Simulation summary

According to r²SCAN, the (001) surface of Zr19Te20 (Pm) has a surface energy per unit area of 0.87 J/m^2.
According to r²SCAN+rVV10, the (001) surface of monoclinic thallous thiocarbonate (Tl2CS3) (C2/c) has a surface energy per unit area of 0.37 J/m^2.
According to r²SCAN, orthorhombic Pt-Cu-Al compound Pt4CuAl(111) (Cmmm) has a surface energy per unit area of 1.92 J/m^2.
At the r²SCAN level, the (100) surface of tetragonal manganese aluminum germanide (MnAlGe) (P4mm) shows a surface energy per unit area of 1.30 J/m^2.
According to r²SCAN, the (0001) surface of trigonal Hg6Ta3Pd2S6 (mercury tantalum palladium sulfide) (P321) (remark: perhaps lowered by a distortion) has a surface energy per unit area of 0.19 J/m^2.
At the r²SCAN level, the (010) surface of KNa11BiNb3O16 (C2) shows a surface energy per unit area of 0.75 J/m^2.
According to r²SCAN, rhombohedral Sr3P2O(10-14) (R-3c) has a surface energy per unit area of 0.63 J/m^2.
At the r²SCAN+rVV10 level, hexagonal ordered CaTe0.5Se0.5(11-28) (P63/mmc) shows a surface energy per unit area of 0.72 J/m^2.
According to r²SCAN, monoclinic Zn12As7Te2(100) (Cm) has a surface energy per unit area of 0.43 J/m^2.
At the r²SCAN level, the (021) surface of orthorhombic silver metasilicate (Ag2SiO3) (P212121) (remark: may be polar) shows a surface energy per unit area of 0.87 J/m^2.
According to r²SCAN+rVV10, the (001) surface of orthorhombic Sr5Y2O8 (strontium yttrium oxide) (Cmcm) has a surface energy per unit area of 1.09 J/m^2.
At the r²SCAN+rVV10 level, tetragonal Be4As2O(101) (I-42d) shows a surface energy per unit area of 0.63 J/m^2.
At the r²SCAN level, the (02-21) surface of trigonal Na2Ag3MgTe4 (sodium silver magnesium telluride) (P-3m1) shows a surface energy per unit area of 0.24 J/m^2.
At the r²SCAN+rVV10 level, the (103) surface of BaRhPdBi2 (P21/m) shows a surface energy per unit area of 0.89 J/m^2.
According to r²SCAN+rVV10, monoclinic ZnIn2SiP4(110) (Pc) has a surface energy per unit area of 0.82 J/m^2.
At the r²SCAN level, the (110) surface of OsSeS (Pmn21) shows a surface energy per unit area of 1.12 J/m^2.
At the r²SCAN level, the (111) surface of cubic tetranickel nitride (Ni4N) (Pm-3m) shows a surface energy per unit area of 1.86 J/m^2.
According to r²SCAN, the (110) surface of tetragonal Tl4TiO4 (thallium titanium oxide) (I-4) has a surface energy per unit area of 0.20 J/m^2.
At the r²SCAN level, orthorhombic Fe-Co-Sn compound Fe2CoSn3(110) (Cmmm) shows a surface energy per unit area of 0.91 J/m^2.
According to r²SCAN, monoclinic B5C6N5(130) (Cc) (remark: may be polar) has a surface energy per unit area of 1.87 J/m^2.
According to r²SCAN, lanthanum zirconium oxide pyrochlore(111) has a surface energy per unit area of 1.11 J/m^2.
At the r²SCAN level, tetragonal Y-Mg-Cu compound Y2MgCu2(211) (P4/mbm) shows a surface energy per unit area of 1.15 J/m^2.
At the r²SCAN+rVV10 level, the (310) surface of cubic Ac3BiO (actinium bismuth oxide) (Pm-3m) shows a surface energy per unit area of 0.68 J/m^2.
At the r²SCAN level, the (110) surface of Zr2NbO2N3 (Cmcm) shows a surface energy per unit area of 0.96 J/m^2.